DFT results

Compound, Symmetry, Case, Theory, Result
ScSi2, Cmcm, -, LDA+SOC, density of states within about 0.2 eV of the Fermi level 0.395 states/eV per atom
monoclinic TiSn2Se6, C2/m, -, optB86b-vdW, density of states within about 0.2 eV of the Fermi level 0.324 states/eV per atom
hexagonal close-packed iridium, -, biaxially strained by +2.4% in the (11-20) plane, LDA, density of states within about 0.2 eV of the Fermi level 1.235 states/eV per atom; mean Fermi velocity 5.188 10⁵ m/s
trigonal vanadium ditelluride, P-3m1, -, r2SCAN+D3(BJ), density of states within about 0.2 eV of the Fermi level 0.735 states/eV per atom; mean Fermi velocity 2.439 10⁵ m/s; spin polarisation near the Fermi level 74.13 %; largest spin moment on one atom 1.614 μB
hexagonal LaAu5, P6/mmm, -, LDA, density of states within about 0.2 eV of the Fermi level 0.522 states/eV per atom
hexagonal ScPt2Al, P6_3/mmc, -, r2SCAN+D3(BJ)-ATM, density of states within about 0.2 eV of the Fermi level 0.588 states/eV per atom
hexagonal TiNiIn, P6_3/mmc, lattice fixed to that of TiPtIn, r2SCAN+rVV10, density of states within about 0.2 eV of the Fermi level 0.732 states/eV per atom; spin polarisation near the Fermi level 27.24 %; largest spin moment on one atom 0.684 μB
orthorhombic Rb2InBi, Cmcm, -, SG4, density of states within about 0.2 eV of the Fermi level 0.762 states/eV per atom